First-principles data

Compound, Symmetry, Method, Density of states within about 0.4 eV of the Fermi energy [states/eV per atom], Spin polarization around the Fermi energy [%], Maximum site-projected spin moment [μB], measured
B2 CoFe, Pm-3m, GGA-PBEsol, 0.868, -64.78, 2.736, "ordered moment 2.9 μB (for Fe, ordered alloy, neutron diffraction and magnetometer)"